r2SCAN meta-GGA gives MoRe (Pm-3m, cubic) a formation energy of 0.07 eV/atom. HSE06 hybrid DFT predicts that KLuO<sub>2</sub> (R-3m, rhombohedral) has a formation energy of -2.82 eV/atom. r²SCANh gives MgGaAlGeAs<sub>4</sub> (I-4, tetragonal) a formation energy of -0.46 eV/atom. r2SCAN meta-GGA predicts that Cu<sub>2</sub>ZnP<sub>8</sub> (P2<sub>1</sub>/c, monoclinic) has a formation energy of -0.16 eV/atom. r2SCAN meta-GGA predicts that LaTaO<sub>4</sub> (P2/c, monoclinic) has a formation energy of -3.52 eV/atom. r²SCAN+rVV10 predicts that MgSi<sub>2</sub>B<sub>2</sub> (P-3m1, trigonal) has a formation energy of -0.02 eV/atom. r2SCAN meta-GGA gives C15 CaAl<sub>2</sub> a formation energy of -0.37 eV/atom. Experiment gives it a formation enthalpy of -0.346 eV/atom. r²SCAN+rVV10 predicts that zinc-blende CoN has a formation energy of 0.07 eV/atom. r2SCAN meta-GGA predicts that IrPd<sub>2</sub>Ag (R-3m, rhombohedral) has a formation energy of 0.07 eV/atom. r2SCAN meta-GGA predicts that FeNi<sub>6</sub>Cu (Fm-3m, cubic) has a formation energy of -0.03 eV/atom. r2SCAN meta-GGA predicts that Zn<sub>2</sub>SeS (R3m, rhombohedral) has a formation energy of -0.90 eV/atom. r2SCAN meta-GGA predicts that Ni<sub>2</sub>FeS<sub>3</sub> (C222<sub>1</sub>, orthorhombic) has a formation energy of -0.46 eV/atom. r²SCAN+D4 gives Li13I17 (C2) a formation energy of -1.18 eV/atom. r²SCAN+U gives GeO<sub>2</sub> (P-3m1, trigonal) a formation energy of -1.75 eV/atom. Experiment gives GeO2 (quartz type, P3121) a formation enthalpy of -131.7 kcal/mol, or -1.904 eV/atom. r²SCAN+U gives AgPdCrO4 (Pnma) a formation energy of -1.10 eV/atom. r2SCAN meta-GGA gives Ti<sub>2</sub>Ta<sub>8</sub>O (C2/m, monoclinic) a formation energy of -0.50 eV/atom. r2SCAN meta-GGA gives W<sub>2</sub>Tc<sub>5</sub>Ge<sub>2</sub> (I4/mmm, tetragonal) a formation energy of -0.07 eV/atom. r2SCAN meta-GGA predicts that Sc<sub>4</sub>MgB<sub>4</sub>ON<sub>2</sub> (P-3m1, trigonal) has a formation energy of -1.55 eV/atom. r²SCAN+rVV10 predicts that MgAl<sub>2</sub>SiP<sub>4</sub> (P-42m, tetragonal) has a formation energy of -0.56 eV/atom. r2SCAN meta-GGA predicts that BaCaZn<sub>2</sub>O<sub>4</sub> (P2<sub>1</sub>/c, monoclinic) has a formation energy of -2.28 eV/atom. r²SCAN+rVV10 gives stannite Cu2ZnSiTe4 (I-42m) a formation energy of -0.21 eV/atom. r2SCAN meta-GGA gives MgScZr2N4 (P4/mmm) a formation energy of -1.86 eV/atom. r2SCAN meta-GGA gives Mg<sub>5</sub>Al<sub>6</sub>O<sub>14</sub> (R3, rhombohedral) a formation energy of -3.10 eV/atom. r2SCAN meta-GGA gives ScNi<sub>2</sub>B<sub>2</sub>C (I4/mmm, tetragonal) a formation energy of -0.54 eV/atom. r²SCAN+rVV10 gives SiAs<sub>4</sub>S<sub>4</sub> (I-4, tetragonal) a formation energy of -0.25 eV/atom. r²SCANh gives Mg2ZnP2 (P3m1) a formation energy of -0.66 eV/atom. r²SCAN+rVV10 gives NH<sub>4</sub>In<sub>4</sub>Br<sub>5</sub> (P-4, tetragonal) a formation energy of -0.65 eV/atom. r2SCAN meta-GGA predicts that Ba2GaO2N (C2/c) has a formation energy of -2.00 eV/atom. r2SCAN meta-GGA predicts that V7WO16 (Fmmm) has a formation energy of -2.59 eV/atom. r2SCAN meta-GGA predicts that BaZn<sub>5</sub> (P6/mmm, hexagonal) has a formation energy of -0.18 eV/atom. r2SCAN meta-GGA gives NaLiSb<sub>2</sub>Se<sub>4</sub> (R-3m, rhombohedral) a formation energy of -0.71 eV/atom. r2SCAN meta-GGA predicts that Ta<sub>2</sub>H<sub>3</sub> (Pn-3m, cubic) has a formation energy of -0.11 eV/atom.